r²SCAN+rVV10 run on adsorbate-free Cu (111) facet, surface Cu atom (bonded to 9 Cu, and to O of the adsorbate; 0.1 Å above the adsorbate-free surface's top heavy atom) beside intact adsorbed 2,2,6,6-tetramethyl-3,5-heptanedione (enol), coverage 0.67 per nm² finished: shortest bond length Cu-Cu = 2.53 Å, longest bond length Cu-Cu = 2.57 Å, bond length Cu-O (to the adsorbate) = 2.34 Å